Simulation summary

According to r2SCAN, substitutional Ta on the Al site at the Σ3 (111)[1-10] symmetric tilt grain boundary of CsCl-type RuAl (substitutional at the most open Al site, one solute per 0.62 nm²) (remark: not checked against measurements) has an energy change on moving the solute from a substitutional site in bulk RuAl to the segregation site of 0.72 eV.